DFT results

vdW-DF2 predicts that B19 WIr (remark: without LO-TO splitting) has a maximum zone-center phonon frequency (no LO-TO splitting) of 164 1/cm. DFT-r2SCAN predicts that CaAuGe (calcium gold germanide) [P-6m2] (remark: without LO-TO splitting) has a maximum zone-center phonon frequency (no LO-TO splitting) of 195 1/cm.